DFT results

| Crystal | Symmetry | Case | Functional | Result |
|---|---|---|---|---|
| Nb2Re2S7Te | Pm | +1.5% uniaxial strain along [010] | HISS | mean electron effective mass 0.90 m_e |
| AuAg2Sb4 | C2/m | - | HSE12s | density of states within about 0.2 eV of the Fermi level 0.290 states/eV per atom |